First-principles data

## Ni<sub>3</sub>RhAl<sub>4</sub> (Im-3m)
PET-OMat-S (machine-learned potential) results
bulk modulus: 164 GPa

## TiN
GGA-PBEsol results
bulk modulus: 304 GPa
lab value: bulk modulus 292 GPa

## Cd<sub>3</sub>Bi<sub>2</sub>S<sub>2</sub>Cl<sub>8</sub> (C2/m)
LDA results
bulk modulus: 48 GPa

## Pd
GFN1-xTB (tight binding) results
bulk modulus: 150 GPa
lab value: bulk modulus 190.9 GPa (fcc)

## GaAl<sub>2</sub>As<sub>2</sub>Bi (P3m1)
r²SCAN results
bulk modulus: 60 GPa

## TaVN (P4/nmm)
PET-OMAD-S (machine-learned potential) results
bulk modulus: 269 GPa

## Si<sub>4</sub>N<sub>4</sub>SO (Cm)
SevenNet-0+D3(BJ) (machine-learned potential) results
bulk modulus: 118 GPa

## Hf3Sn3N8 (P-6)
PET-OMAD-S (machine-learned potential) results
bulk modulus: 117 GPa